DFT results

At the scalar-relativistic Hartree-Fock level, an isolated pair of neutral N and W atoms (lowest electronic state found, relative to the separate atoms) (remark: not checked against measurements; lacks spin-orbit coupling, which matters here) shows an interaction energy ΔE_int at 1.4 Å of 1.890 eV and an interaction energy ΔE_int at 1.5 Å of -0.062 eV.
According to scalar-relativistic r2SCAN, the isolated neutral He–Nb diatomic system (lowest-energy electronic solution found, vs. two non-interacting atoms) (remark: not checked against measurements) has an interaction energy ΔE_int at 1.3 Å of 4.986 eV, an interaction energy ΔE_int at 1.4 Å of 3.007 eV, an interaction energy ΔE_int at 1.5 Å of 1.769 eV, an interaction energy ΔE_int at 1.6 Å of 1.013 eV, an interaction energy ΔE_int at 1.8 Å of 0.312 eV and an interaction energy ΔE_int at 2 Å of 0.104 eV.
At the scalar-relativistic PBE0 level, an isolated pair of neutral Ru and Pb atoms (lowest electronic state found, relative to the separate atoms) (remark: not checked against measurements) shows an interaction energy ΔE_int at 0.9 Å of 472.3 eV and an interaction energy ΔE_int at 1 Å of 299.9 eV.
According to scalar-relativistic ωB97M-V, the isolated neutral Ar–In diatomic system (lowest-energy electronic solution found, vs. two non-interacting atoms) (remark: not checked against measurements) has an interaction energy ΔE_int at 0.25 Å of 9234.1 eV, an interaction energy ΔE_int at 0.3 Å of 6171.4 eV, an interaction energy ΔE_int at 0.35 Å of 4197.4 eV, an interaction energy ΔE_int at 0.4 Å of 2942.9 eV, an interaction energy ΔE_int at 0.45 Å of 2134.1 eV and an interaction energy ΔE_int at 0.5 Å of 1590.7 eV.
According to scalar-relativistic MP2, the isolated neutral Si–Te diatomic system (lowest-energy electronic solution found, vs. two non-interacting atoms) (remark: not checked against measurements) has an interaction energy ΔE_int at 0.25 Å of 7764.0 eV, an interaction energy ΔE_int at 0.3 Å of 5181.3 eV, an interaction energy ΔE_int at 0.35 Å of 3588.9 eV, an interaction energy ΔE_int at 0.4 Å of 2529.0 eV, an interaction energy ΔE_int at 0.45 Å of 1830.2 eV and an interaction energy ΔE_int at 0.5 Å of 1360.5 eV.
According to scalar-relativistic LDA, the isolated neutral Mg–Cs diatomic system (lowest-energy electronic solution found, vs. two non-interacting atoms) (remark: not checked against measurements) has an interaction energy ΔE_int at 1.1 Å of 86.44 eV, an interaction energy ΔE_int at 1.2 Å of 62.61 eV, an interaction energy ΔE_int at 1.3 Å of 45.82 eV, an interaction energy ΔE_int at 1.4 Å of 33.60 eV, an interaction energy ΔE_int at 1.5 Å of 24.64 eV and an interaction energy ΔE_int at 1.6 Å of 18.10 eV.
According to scalar-relativistic CCSD(T), the isolated neutral Tc–Rh diatomic system (lowest-energy electronic solution found, vs. two non-interacting atoms) (remark: not checked against measurements) has an interaction energy ΔE_int at 1.8 Å of -0.421 eV and an interaction energy ΔE_int at 2 Å of -2.118 eV.
According to scalar-relativistic PBE0, an isolated pair of neutral As and Nb atoms (lowest electronic state found, relative to the separate atoms) (remark: not checked against measurements) has an interaction energy ΔE_int at 2.2 Å of -3.031 eV.
According to scalar-relativistic r2SCAN, the isolated neutral Cl–Sb diatomic system (lowest-energy electronic solution found, vs. two non-interacting atoms) (remark: not checked against measurements) has an interaction energy ΔE_int at 0.6 Å of 932.6 eV, an interaction energy ΔE_int at 0.7 Å of 555.7 eV, an interaction energy ΔE_int at 0.8 Å of 340.8 eV, an interaction energy ΔE_int at 0.9 Å of 218.8 eV, an interaction energy ΔE_int at 1 Å of 145.6 eV and an interaction energy ΔE_int at 1.1 Å of 98.55 eV.
According to scalar-relativistic ωB97M-V, an isolated pair of neutral Ar and Se atoms (lowest electronic state found, relative to the separate atoms) (remark: not checked against measurements) has an interaction energy ΔE_int at 0.5 Å of 1185.6 eV, an interaction energy ΔE_int at 0.6 Å of 656.9 eV, an interaction energy ΔE_int at 0.7 Å of 399.4 eV, an interaction energy ΔE_int at 0.8 Å of 259.6 eV, an interaction energy ΔE_int at 0.9 Å of 173.1 eV and an interaction energy ΔE_int at 1 Å of 115.6 eV.
At the scalar-relativistic ωB97M-V level, the isolated neutral C–Te diatomic system (lowest-energy electronic solution found, vs. two non-interacting atoms) (remark: not checked against measurements) shows an interaction energy ΔE_int at 1.6 Å of -2.565 eV and an interaction energy ΔE_int at 1.8 Å of -4.453 eV.
According to scalar-relativistic r2SCAN, an isolated pair of neutral C and K atoms (lowest electronic state found, relative to the separate atoms) (remark: not checked against measurements) has an interaction energy ΔE_int at 1.4 Å of 4.628 eV, an interaction energy ΔE_int at 1.5 Å of 3.100 eV, an interaction energy ΔE_int at 1.6 Å of 2.013 eV, an interaction energy ΔE_int at 1.8 Å of 0.160 eV, an interaction energy ΔE_int at 2 Å of -1.326 eV and an interaction energy ΔE_int at 2.2 Å of -2.078 eV.
According to scalar-relativistic LDA, the isolated neutral V–Sb diatomic system (lowest-energy electronic solution found, vs. two non-interacting atoms) (remark: not checked against measurements) has an interaction energy ΔE_int at 0.25 Å of 11811.5 eV, an interaction energy ΔE_int at 0.3 Å of 7594.9 eV, an interaction energy ΔE_int at 0.35 Å of 5117.7 eV, an interaction energy ΔE_int at 0.4 Å of 3583.3 eV, an interaction energy ΔE_int at 0.45 Å of 2597.0 eV and an interaction energy ΔE_int at 0.5 Å of 1922.9 eV.
According to scalar-relativistic PBE0, the isolated neutral He–N diatomic system (lowest-energy electronic solution found, vs. two non-interacting atoms) (remark: not checked against measurements) has an interaction energy ΔE_int at 0.05 Å of 3041.6 eV, an interaction energy ΔE_int at 0.07 Å of 1969.5 eV, an interaction energy ΔE_int at 0.1 Å of 1208.5 eV, an interaction energy ΔE_int at 0.125 Å of 874.1 eV, an interaction energy ΔE_int at 0.15 Å of 660.8 eV and an interaction energy ΔE_int at 0.2 Å of 406.8 eV.
According to scalar-relativistic ωB97M-V, the isolated neutral Al–Ru diatomic system (lowest-energy electronic solution found, vs. two non-interacting atoms) (remark: not checked against measurements) has an interaction energy ΔE_int at 1.8 Å of -0.715 eV and an interaction energy ΔE_int at 2 Å of -2.070 eV.
At the scalar-relativistic PBE0 level, the isolated neutral S–Ir diatomic system (lowest-energy electronic solution found, vs. two non-interacting atoms) (remark: not checked against measurements; lacks spin-orbit coupling, which matters here) shows an interaction energy ΔE_int at 1 Å of 124.1 eV, an interaction energy ΔE_int at 1.1 Å of 75.42 eV, an interaction energy ΔE_int at 1.2 Å of 44.87 eV, an interaction energy ΔE_int at 1.3 Å of 25.66 eV, an interaction energy ΔE_int at 1.4 Å of 13.53 eV and an interaction energy ΔE_int at 1.5 Å of 5.879 eV.